DFT results

crystal & symmetry & case & method & result \\
\hline
NaNbO3 & R3c & N substituting for O, 1 in 18 & DFT (PBE) & energy of substitution 5.2 eV \\
TaMo2Cu2Al6 & Cm & - & DFT (PBE) & a-axis lattice constant 9.411 Å; b 3.706 Å; c 9.730 Å \\